r²SCAN run on NiPdRh (I4mm) finished: NN Ni–Rh separation = 2.54 angstrom, NN Ni–Pd separation = 2.63 angstrom
r2SCAN+rVV10 run on Br4Hf (P2/c) finished: NN Hf–Br separation = 2.46 angstrom
r²SCAN run on MgPdSm (P-62m) finished: NN Mg–Pd separation = 2.71 angstrom, NN Sm–Pd separation = 3.04 angstrom
r2SCAN+rVV10 run on C10H16N4O8P2 (P-1) finished: NN H–O separation = 1.00 angstrom, NN H–N separation = 1.01 angstrom, NN C–H separation = 1.08 angstrom, NN C–N separation = 1.33 angstrom, NN P–O separation = 1.51 angstrom
r2SCAN+rVV10 run on AsSe2Te3Y6 (C2/m) finished: NN Y–As separation = 2.81 angstrom, NN Y–Se separation = 2.86 angstrom, NN Y–Te separation = 3.11 angstrom
r²SCAN run on Ge2LaPd4Y (P-6m2) finished: NN Pd–Ge separation = 2.62 angstrom, NN Y–Pd separation = 2.92 angstrom, NN La–Pd separation = 3.09 angstrom
r²SCAN run on CaMgO8S2 (P-3m1) finished: NN S–O separation = 1.47 angstrom, NN Mg–O separation = 2.04 angstrom, NN Ca–O separation = 2.49 angstrom
r²SCAN run on AlCrFeHf (F-43m) finished: NN Cr–Al separation = 2.67 angstrom, NN Hf–Cr separation = 2.67 angstrom, NN Hf–Fe separation = 2.67 angstrom
r²SCAN run on CuIn3Sc12 (P4/mmm) finished: NN Sc–Cu separation = 3.03 angstrom, smallest scandium–scandium separation d_min = 3.03 angstrom, NN Sc–In separation = 3.19 angstrom
r²SCAN run on AlFePd14 (P4/mmm) finished: NN Fe–Pd separation = 2.70 angstrom, NN Pd–Al separation = 2.70 angstrom, smallest palladium–palladium separation d_min = 2.70 angstrom
r2SCAN+U+rVV10 run on Cs2I6W (Fm-3m) finished: NN W–I separation = 2.78 angstrom, NN Cs–I separation = 4.06 angstrom
r²SCAN run on GdRh5 (P6/mmm) finished: smallest rhodium–rhodium separation d_min = 2.60 angstrom, NN Gd–Rh separation = 3.00 angstrom